First-principles data

- Pca2₁ ZrO$_{2}$ with Sc on 12.5% and Nb on 12.5% of the cation sites, stress-free, one quasi-random Zr24Sc4Nb4O64 cell, uniform polarization reversal with the polar and spacer layers swapping roles: GGA-PBEsol (remark: not checked against measurements) total energy change on polarization reversal with the dopant configuration frozen 2.8 meV per formula unit, ½ΔP on switching, c-axis component 55.1 μC cm⁻²
- polar o-ZrO$_{2}$ with 3.12% of the cations replaced by Sn, stress-free, one quasi-random Zr31SnO64 cell, uniform polarization reversal with the polar and spacer layers swapping roles: r²SCAN+rVV10 (remark: not checked against measurements) total energy change on polarization reversal with the dopant configuration frozen -0.1 meV per formula unit, ½ΔP on switching, c-axis component 52.7 μC cm⁻²
- polar o-Hf$_{0.5}$Zr$_{0.5}$O$_{2}$ with 6.25% of the cations replaced by Ce, stress-free, one quasi-random Hf15Zr15Ce2O64 cell, uniform polarization reversal with the polar and spacer layers swapping roles: r²SCAN (remark: not checked against measurements) total energy change on polarization reversal with the dopant configuration frozen -0.3 meV per formula unit, ½ΔP on switching, c-axis component 49.4 μC cm⁻²
- Pca2₁ Hf$_{0.5}$Zr$_{0.5}$O$_{2}$ with La on 6.25% and Ta on 6.25% of the cation sites, stress-free, one quasi-random Hf14Zr14La2Ta2O64 cell, uniform polarization reversal with the polar and spacer layers swapping roles: DFT-LDA (remark: not checked against measurements) total energy change on polarization reversal with the dopant configuration frozen -3.6 meV per formula unit, ½ΔP on switching, c-axis component 54.7 μC cm⁻²
- polar o-HfO$_{2}$ with 6.25% of the cations replaced by Si, (111) film at 0% biaxial strain, one quasi-random Hf30Si2O64 cell, uniform polarization reversal with the polar and spacer layers swapping roles: r²SCAN (remark: not checked against measurements) total energy change on polarization reversal with the dopant configuration frozen 0.0 meV per formula unit, ½ΔP on switching, c-axis component 37.7 μC cm⁻²
- polar o-HfO$_{2}$ with 3.12% of the cations replaced by Ce, stress-free, one quasi-random Hf31CeO64 cell, uniform polarization reversal with the polar and spacer layers swapping roles: r²SCAN+rVV10 (remark: not checked against measurements) total energy change on polarization reversal with the dopant configuration frozen 0.0 meV per formula unit, ½ΔP on switching, c-axis component 53.0 μC cm⁻²
- Hf$_{0.5}$Zr$_{0.5}$O$_{2}$ (polar orthorhombic, No. 29) doped with Ga on 3.12% of cation sites and F on 1.56% of anion sites, stress-free, one quasi-random Zr16Hf15GaO63F cell, uniform polarization reversal with the polar and spacer layers swapping roles: r²SCAN (remark: not checked against measurements) total energy change on polarization reversal with the dopant configuration frozen 14.9 meV per formula unit, ½ΔP on switching, c-axis component 48.7 μC cm⁻²
- polar orthorhombic (Pca21) ZrO2 with La on 3.12% of the cation sites and Nb on 3.12% of the cation sites, stress-free, one quasi-random Zr30LaNbO64 cell, uniform polarization reversal with the polar and spacer layers swapping roles: DFT-LDA (remark: not checked against measurements) total energy change on polarization reversal with the dopant configuration frozen 0.0 meV per formula unit, ½ΔP on switching, c-axis component 55.5 μC cm⁻²
- Hf$_{0.5}$Zr$_{0.5}$O$_{2}$:Mg (Pca2₁, 3.12% cation-site substitution, 1.56% of O sites vacant for charge balance), (111) film at +3% biaxial strain, one quasi-random Zr16Hf15MgO63 cell, uniform polarization reversal with the polar and spacer layers swapping roles: r²SCAN+rVV10 (remark: not checked against measurements) total energy change on polarization reversal with the dopant configuration frozen 8.8 meV per formula unit, ½ΔP on switching, c-axis component 40.5 μC cm⁻², OOP spontaneous polarization 22.8 μC cm⁻²
- Zr-doped Pca21 HfO$_{2}$, 50% of cation sites, with (010)-layered dopants occupying adjacent cation planes in sequence, stress-free, Hf16Zr16O64 cell, uniform polarization reversal with the polar and spacer layers swapping roles: GGA-PBEsol (remark: not checked against measurements) total energy change on polarization reversal with the dopant configuration frozen 0.6 meV per formula unit, ½ΔP on switching, c-axis component 54.5 μC cm⁻²
- ZrO$_{2}$:Ba (Pca2₁, 3.12% cation-site substitution, 1.56% of O sites vacant for charge balance), (111) film at +3% biaxial strain, one quasi-random Zr31BaO63 cell, uniform polarization reversal with the polar and spacer layers swapping roles: r²SCAN+rVV10 (remark: not checked against measurements) total energy change on polarization reversal with the dopant configuration frozen 12.9 meV per formula unit, ½ΔP on switching, c-axis component 39.6 μC cm⁻², OOP spontaneous polarization 22.2 μC cm⁻²
- ZrO$_{2}$ (polar orthorhombic, No. 29) doped with Sc on 3.12% of cation sites and F on 1.56% of anion sites, stress-free, one quasi-random Zr31ScO63F cell, uniform polarization reversal with the polar and spacer layers swapping roles: DFT-LDA (remark: not checked against measurements) total energy change on polarization reversal with the dopant configuration frozen 17.3 meV per formula unit, ½ΔP on switching, c-axis component 55.3 μC cm⁻²
- polar orthorhombic (Pca21) Hf0.5Zr0.5O2 with La on 3.12% of the cation sites, Ga on 3.12% of the cation sites and compensating vacancies on 1.56% of the O sites, stress-free, one quasi-random Hf15Zr15LaGaO63 cell, uniform polarization reversal with the polar and spacer layers swapping roles: GGA-PBEsol (remark: not checked against measurements) total energy change on polarization reversal with the dopant configuration frozen 16.4 meV per formula unit, ½ΔP on switching, c-axis component 48.1 μC cm⁻²
- Y-doped polar orthorhombic HfO$_{2}$ (Pca2₁) with Y on 6.25% of cation sites, compensating vacancies on 1.56% of O sites, and the dopants filling adjacent cation planes normal to b in turn, stress-free, Hf30Y2O63 cell, uniform polarization reversal with the polar and spacer layers swapping roles: r²SCAN (remark: not checked against measurements) total energy change on polarization reversal with the dopant configuration frozen 8.0 meV per formula unit, ½ΔP on switching, c-axis component 47.8 μC cm⁻²
- polar o-Hf$_{0.5}$Zr$_{0.5}$O$_{2}$ with 6.25% of the cations replaced by Ge, (001) film at +2% biaxial strain, one quasi-random Hf15Zr15Ge2O64 cell, uniform polarization reversal with the polar and spacer layers swapping roles: r²SCAN+rVV10 (remark: not checked against measurements) total energy change on polarization reversal with the dopant configuration frozen -0.3 meV per formula unit, ½ΔP on switching, c-axis component 35.1 μC cm⁻²
- w-GaN:Sb with Sb at 8.33% of cation sites, stress-free, one quasi-random Ga44Sb4N48 cell, uniform polarization reversal through the layered hexagonal structure: r²SCAN+rVV10 (remark: not checked against measurements) total energy change on polarization reversal with the dopant configuration frozen 5.3 meV per formula unit, ½ΔP on switching, c-axis component 131.2 μC cm⁻²
- polar orthorhombic (Pca21) HfO2 with Lu on 6.25% of the cation sites and compensating vacancies on 1.56% of the O sites, stress-free, one quasi-random Hf30Lu2O63 cell, uniform polarization reversal with the polar and spacer layers swapping roles: DFT-LDA (remark: not checked against measurements) total energy change on polarization reversal with the dopant configuration frozen 15.4 meV per formula unit, ½ΔP on switching, c-axis component 52.2 μC cm⁻²
- yttrium- and gadolinium-doped Pca2_1 HfO$_{2}$ with the two dopants on 3.12% and 3.12% of the cation sites respectively and 1.56% of the O sites vacant for charge compensation, stress-free, one quasi-random Hf30YGdO63 cell, uniform polarization reversal with the polar and spacer layers swapping roles: GGA-PBEsol (remark: not checked against measurements) total energy change on polarization reversal with the dopant configuration frozen 16.7 meV per formula unit, ½ΔP on switching, c-axis component 49.0 μC cm⁻²
- Pca2₁ HfO$_{2}$ with La on 3.12% and Nb on 3.12% of the cation sites, stress-free, one quasi-random Hf30LaNbO64 cell, uniform polarization reversal with the polar and spacer layers swapping roles: r²SCAN+rVV10 (remark: not checked against measurements) total energy change on polarization reversal with the dopant configuration frozen 0.6 meV per formula unit, ½ΔP on switching, c-axis component 53.4 μC cm⁻²
- aluminum- and yttrium-doped Pca2_1 Hf$_{0.5}$Zr$_{0.5}$O$_{2}$ with the two dopants on 3.12% and 3.12% of the cation sites respectively and 1.56% of the O sites vacant for charge compensation, stress-free, one quasi-random Hf15Zr15AlYO63 cell, uniform polarization reversal with the polar and spacer layers swapping roles: DFT-LDA (remark: not checked against measurements) total energy change on polarization reversal with the dopant configuration frozen 23.5 meV per formula unit, ½ΔP on switching, c-axis component 49.6 μC cm⁻²
- polar o-Hf$_{0.5}$Zr$_{0.5}$O$_{2}$ with 6.25% of the cations replaced by Ge, stress-free, one quasi-random Hf15Zr15Ge2O64 cell, uniform polarization reversal with the polar and spacer layers swapping roles: DFT-LDA (remark: not checked against measurements) total energy change on polarization reversal with the dopant configuration frozen 0.0 meV per formula unit, ½ΔP on switching, c-axis component 48.6 μC cm⁻²
- aluminum- and titanium-doped Pca2_1 HfO$_{2}$ with the two dopants on 12.5% and 6.25% of the cation sites respectively and 3.12% of the O sites vacant for charge compensation, stress-free, one quasi-random Hf26Al4Ti2O62 cell, uniform polarization reversal with the polar and spacer layers swapping roles: GGA-PBEsol (remark: not checked against measurements; the polar phase is strongly distorted) total energy change on polarization reversal with the dopant configuration frozen 8.8 meV per formula unit, ½ΔP on switching, c-axis component 42.6 μC cm⁻²
- polar orthorhombic (Pca21) Hf0.25Zr0.75O2 with Ce on 6.25% of the cation sites, stress-free, one quasi-random Zr23Hf7Ce2O64 cell, uniform polarization reversal with the polar and spacer layers swapping roles: GGA-PBEsol (remark: not checked against measurements) total energy change on polarization reversal with the dopant configuration frozen -1.0 meV per formula unit, ½ΔP on switching, c-axis component 51.7 μC cm⁻²
- Pca2₁ ZrO$_{2}$ with Y on 3.12% and Nb on 3.12% of the cation sites, stress-free, one quasi-random Zr30YNbO64 cell, uniform polarization reversal with the polar and spacer layers swapping roles: r²SCAN+rVV10 (remark: not checked against measurements) total energy change on polarization reversal with the dopant configuration frozen 0.2 meV per formula unit, ½ΔP on switching, c-axis component 53.3 μC cm⁻²